{"compound": "C40 CrSi2", "space_group": "P6222", "system": "+1% uniaxial strain along [0001]", "expt.": "unstrained CrSi2 (P6222): smallest direct gap 0.67 eV (optical absorption)", "method": "GW (G0W0@PBE)", "calculated Eg^dir [eV]": 0.737}